Calculated properties

AM05 run on ordered Co2NiAl0.5In2.5 (space group #139) finished: density of states within about 0.4 eV of the Fermi energy = 0.687 states/eV per atom
hybrid DFT (HSE06) run on Mn2AuC (space group C2/m) finished: density of states within about 0.4 eV of the Fermi energy = 0.274 states/eV per atom, spin polarisation of the electronic states near the Fermi level = 3.09 %, max. atomic spin moment ms = 3.542 Bohr magnetons
optB88-vdW run on TaNb4W (space group C2/m) finished: density of states within about 0.4 eV of the Fermi energy = 1.210 states/eV per atom
vdW-DF-cx run on Ni2La2Ca (space group #10) finished: density of states within about 0.4 eV of the Fermi energy = 0.912 states/eV per atom
DFT-PBEsol run on Ba2SrCa7Mg2 (space group I4mm) finished: density of states within about 0.4 eV of the Fermi energy = 1.267 states/eV per atom, modulus of rigidity (Hill average) = 8.41 GPa, modulus of elasticity (Hill average) = 21.57 GPa, ω_max(Γ) of the simulation cell = 190.4 cm-1, enthalpy of mixing ΔH_mix from the P4/mmm end members BaCa4Mg and BaSr4Mg = 4.125 meV atom⁻¹, Poisson's ratio (Voigt–Reuss–Hill average) = 0.282
revTPSS run on VW3 (space group #225) finished: density of states within about 0.4 eV of the Fermi energy = 0.450 states/eV per atom
AM05 run on Hg3Sc6CdMg2 (space group #65) finished: density of states within about 0.4 eV of the Fermi energy = 1.024 states/eV per atom
hybrid DFT (HSE06) run on FeCaC (space group #129) finished: density of states within about 0.4 eV of the Fermi energy = 0.235 states/eV per atom
BLYP run on Nb2Ta3TiN6 (space group #155) finished: density of states within about 0.4 eV of the Fermi energy = 0.311 states/eV per atom
DFT (r2SCAN) run on Co3VTa2 (space group #166) finished: density of states within about 0.4 eV of the Fermi energy = 1.000 states/eV per atom, ω_max(Γ) of the simulation cell = 339.5 cm-1
DFT (LDA) run on ordered Sn0.25Si0.375Ge0.375 (space group #6) finished: density of states within about 0.4 eV of the Fermi energy = 0.073 states/eV per atom, modulus of rigidity (Hill average) = 47.75 GPa, modulus of elasticity (Hill average) = 116.8 GPa, ω_max(Γ) of the simulation cell = 384.6 cm-1, Poisson's ratio (Voigt–Reuss–Hill average) = 0.223, empirical Vickers hardness estimate = 7.211 GPa
optB88-vdW run on Pt3PdNb2Ti6 (space group #107) finished: density of states within about 0.4 eV of the Fermi energy = 1.202 states/eV per atom
r²SCAN-L run on AgIr2Cd2Mg (space group #107) finished: density of states within about 0.4 eV of the Fermi energy = 0.474 states/eV per atom, enthalpy of mixing ΔH_mix from the P4/mmm end members Mg3Ir2Ag and Cd3Ir2Ag = 1.382 meV atom⁻¹
BEEF-vdW run on AlZrHf (space group #6) finished: density of states within about 0.4 eV of the Fermi energy = 0.790 states/eV per atom, enthalpy of mixing ΔH_mix from the P-62m end members Zr2Al and Hf2Al = 10.02 meV atom⁻¹
revTPSS run on Sn2Sc6SiTe3 (space group #12), at 2 gigapascals finished: density of states within about 0.4 eV of the Fermi energy = 0.319 states/eV per atom
hybrid DFT (HSE06) run on La3SbBiAs (space group #15) finished: density of states within about 0.4 eV of the Fermi energy = 0.098 states/eV per atom, enthalpy of mixing ΔH_mix from the Immm end members La3SbAs2 and La3SbBi2 = 16.40 meV atom⁻¹
optB88-vdW run on Y4Hf3ZrBi4 (space group C2/m) finished: density of states within about 0.4 eV of the Fermi energy = 0.969 states/eV per atom
WC run on Zn3Rh6Nb2Hf (space group #71) finished: density of states within about 0.4 eV of the Fermi energy = 0.610 states/eV per atom
DFT (r2SCAN) run on W5Ag (space group Cmmm) finished: density of states within about 0.4 eV of the Fermi energy = 0.792 states/eV per atom
optB88-vdW run on Al4In2N3As3 (space group #156), fixed Ga2Al4N3As3 cell finished: density of states within about 0.4 eV of the Fermi energy = 0.092 states/eV per atom
HSE06+D3(BJ) run on Nb3MoS8 (space group R3m), +3% biaxial strain in the (0001) plane finished: density of states within about 0.4 eV of the Fermi energy = 0.467 states/eV per atom, E_strained − E_unstrained = 27.06 meV atom⁻¹, mean in-plane stress σ∥ (positive = tensile) = 7.733 GPa
DFT (r2SCAN) run on InLaCa2O (space group #123) finished: density of states within about 0.4 eV of the Fermi energy = 0.234 states/eV per atom, ω_max(Γ) of the simulation cell = 313.1 cm-1
HSE06+D3(BJ) run on ordered PtS0.5Se1.25Te0.25 (space group #156), +1% biaxial strain parallel to (0001) (remark: doubtful: it relaxed to a cell whose proportions differ from the given one's by over 8%) finished: density of states within about 0.4 eV of the Fermi energy = 0.207 states/eV per atom, E_strained − E_unstrained = 2.484 meV atom⁻¹, mean in-plane stress σ∥ (positive = tensile) = 2.150 GPa
DFT (r2SCAN) run on GaPdLa (space group #44) finished: density of states within about 0.4 eV of the Fermi energy = 0.618 states/eV per atom, Drude ħω_p (rms average over x, y and z) = 3.703 eV, product of resistivity and electron mean free path, averaged over directions = 17.53 10⁻¹⁶ Ω m²
HSE12s run on In3Sc6PN2 (space group #12) finished: density of states within about 0.4 eV of the Fermi energy = 0.331 states/eV per atom
DFT (r2SCAN) run on PdNi2Ti2 (space group #12) (remark: doubtful: it relaxed to a cell whose proportions differ from the given one's by over 8%) finished: density of states within about 0.4 eV of the Fermi energy = 0.724 states/eV per atom, modulus of rigidity (Hill average) = 40.14 GPa, modulus of elasticity (Hill average) = 111.4 GPa, ω_max(Γ) of the simulation cell = 315.7 cm-1, enthalpy of mixing ΔH_mix from the C2/m end members Ti2Ni3 and Ti2Pd3 = 23.80 meV atom⁻¹, Poisson's ratio (Voigt–Reuss–Hill average) = 0.388
BEEF-vdW run on Sr3Ca3Ag4Zn2 (space group C2/m) finished: density of states within about 0.4 eV of the Fermi energy = 0.740 states/eV per atom
optB88-vdW run on VHf4S6Se4 (space group #156) finished: density of states within about 0.4 eV of the Fermi energy = 0.227 states/eV per atom, spin polarisation of the electronic states near the Fermi level = 67.08 %, max. atomic spin moment ms = 1.223 Bohr magnetons
DFT (LDA) run on AgCdPt3 (space group #10) finished: density of states within about 0.4 eV of the Fermi energy = 0.575 states/eV per atom, enthalpy of mixing ΔH_mix from the R-3m end members Pt3Ag2 and Pt3Cd2 = -40.53 meV atom⁻¹
DFT-PBEsol run on Ir3RhIn4 (space group Im-3m) finished: density of states within about 0.4 eV of the Fermi energy = 0.500 states/eV per atom, ω_max(Γ) of the simulation cell = 202.5 cm-1
HSE12s run on Al3Ru6TaZr2 (space group #65) finished: density of states within about 0.4 eV of the Fermi energy = 0.279 states/eV per atom
HSE06+D3(BJ) run on germanium arsenide (GeAs) (space group #12) finished: density of states within about 0.4 eV of the Fermi energy = 0.040 states/eV per atom